| Compound | Space group | System | Method | Result |
|---|---|---|---|---|
| Ga3N2As | Imm2, #44 | - | PBE | first-shell As bond distance (max.) 2.430 Å |
| TaMo3As4 | Cmc21 | - | r2SCAN | first-shell As bond distance (max.) 3.048 Å |
| Ga3Al2AsSb4 | Cm | -1% biaxial strain in the (001) plane | PBEsol | first-shell As bond distance (max.) 2.514 Å; out-of-plane strain normal to (001) 0.794 % |
| Al5P4As | Imm2 | -1% uniaxial strain along [100] | PBEsol | first-shell As bond distance (max.) 2.448 Å; average Poisson strain 0.262 % |